| Crystal | Space group | Method | Electronic DOS in a window of about ±0.4 eV centered on the Fermi energy [states/eV per atom] |
|---|---|---|---|
| CaPdP | Amm2, No. 38 | SOGGA | 0.437 |